According to r²SCAN, interstitial fluorine in ZrC [#225] (F on the C site with the host atom pushed off it, p(F$_{2}$) = 1 bar, assuming no compound formation) (remark: not checked against measurements; beyond the dilute limit, so only a formal value) has a log₁₀ c$_{eq}$ (dissolved F atoms per host atom, T = 100 °C) of 9.0, a log₁₀ c$_{eq}$ (dissolved F atoms per host atom, T = 400 °C) of 3.7 and a log₁₀ c$_{eq}$ (dissolved F atoms per host atom, T = 800 °C) of 1.3. At the r²SCAN level, interstitial fluorine in NbN [#187] (at 1 bar F$_{2}$, assuming no compound formation) (remark: not checked against measurements) shows a log₁₀ c$_{eq}$ (dissolved F atoms per host atom, T = 100 °C) of -11.5, a log₁₀ c$_{eq}$ (dissolved F atoms per host atom, T = 400 °C) of -8.6 and a log₁₀ c$_{eq}$ (dissolved F atoms per host atom, T = 800 °C) of -7.3. According to r²SCAN+rVV10 on rescaled r²SCAN geometries, interstitial fluorine in Ta$_{2}$AlC [#194] (HF/H$_{2}$ atmosphere at 1 bar per gas, in the absence of compound formation) (remark: not checked against measurements) has a log₁₀ c$_{eq}$ (dissolved F atoms per host atom, T = 100 °C) of -8.7, a log₁₀ c$_{eq}$ (dissolved F atoms per host atom, T = 400 °C) of -6.9 and a log₁₀ c$_{eq}$ (dissolved F atoms per host atom, T = 800 °C) of -6.0.